interstitial Ir in amorphous Nb2O5 (charge +2, Fermi level at mid-gap, mean over cells' lowest sites) was studied in PBEsol on r²SCAN geometries (remark: not checked against measurements; a learned potential made the glass; charge or spin leaves the guest in some cells; the glass settled further in some cells), where its solution energy (against bulk Ir) equals 2.29 eV and its solution energy (against a free Ir atom) equals -6.08 eV. Within HSE06 ΔSCF on r²SCAN geometries, S on O's site next to Si on Hf's site in monoclinic HfO2 in P21/c (charge 0, on the O site with 4 Hf at 2.14 to 2.25 Å, atom: Si with 4 O at 1.67 to 1.84 Å and 1 S at 2.20 Å, part of the defect) (remark: such values missed their lab check; the frozen core may make Si's shifts 10 to 20% too large) is found to have a core-level Si 2p binding-energy shift (relative to Si on Hf's site at charge 0) of -0.29 eV. The complex formed by Si-site Ga and Si-site Ge in alpha-quartz silicon(IV) oxide (charge +1, spin 1, about C1 symmetry, nucleus: Si with 4 O at 1.58 to 1.70 Å, 3.57 Å from the atom with the most spin) was studied in HSE06, where its net spin on the atom (in its Voronoi cell) equals -0.017 electrons, its net s spin on the atom (in its PAW sphere) equals -0.004 electrons, its net p spin on the atom (in its PAW sphere) equals -0.011 electrons and its net d spin on the atom (in its PAW sphere) equals -0.006 electrons. Within HSE06 ΔSCF, a Zn atom (bonded to 2 O at 1.96 to 2.06 Å and 1 Hf at 3.06 Å; 1.5 Å from the defect's centre; 1.0 Å into the amorphous In3GaZn2O8 from the interface) at an O vacancy (charge 0; 0.1 Å into the amorphous HfO2 from the interface) in a stack of a-HfO2-coated a-In3GaZn2O8 (remark: atoms' shifts narrowly missed their lab check; one small model of the interface) is found to have a core-level Zn 2p binding-energy shift (relative to the mean line inside the amorphous In3GaZn2O8 without the defect) of -0.60 eV.